Computed values

Within HSE06, N on As's site in Ga7AlAs8 (F-43m) (an ordered alloy, on the 16e site with 1 Al + 3 Ga neighbours at a mean 2.45 Å) is found to have an only stable charge of 0.00 e.